Computed values

With PBE0-D3(BJ)//ωB97X-D3(BJ), we obtain for InCl3(OH2) → InCl2(OH2) + Cl (gas phase) (remark: not checked against measurements) a bond dissociation energy at 0 K of 3.77 eV.
With ωB97M-V//ωB97X-D3(BJ), we obtain for the gas-phase dissociation SnMe3(OPh) → SnMe3 + OPh (remark: not checked against measurements) a bond dissociation energy at 0 K of 2.95 eV.
With ωB97M-V//ωB97X-D3(BJ), we obtain for the gas-phase dissociation Mo(NtBu)2F2 → Mo(NtBu)2F + F (remark: not checked against measurements) a bond dissociation energy at 0 K of 5.37 eV.
With r²SCAN-D4//ωB97X-D3(BJ), we obtain for the gas-phase dissociation Pt(MeCp)Me → Pt(MeCp) + CH3 (remark: not checked against measurements; a ground state's spin is unsure) a bond dissociation energy at 0 K of 2.64 eV.
With CCSD(T)//ωB97X-D3(BJ), we obtain for the loss of OH from ZrO(OH) to give ZrO in the gas phase (remark: not checked against measurements; a ground state's spin is unsure) a bond dissociation energy at 0 K of 5.11 eV.
With B2GP-PLYP-D3(BJ)//ωB97X-D3(BJ), we obtain for the loss of CO from IrH(CO) to give IrH in the gas phase (remark: not checked against measurements; includes a large, rough spin-orbit shift) a bond dissociation energy at 0 K of 2.68 eV.
Calculations on the gas-phase dissociation FeI(CO) → Fe(CO) + I with CCSD(T)//ωB97X-D3(BJ) (remark: not checked against measurements; a ground state's spin is unsure) yield a bond dissociation energy at 0 K of 3.71 eV.
Calculations on SiFCl2Br → SiCl2Br + F (gas phase) with PBE0-D3(BJ)//ωB97X-D3(BJ) (remark: not checked against measurements) yield a bond dissociation energy at 0 K of 6.25 eV.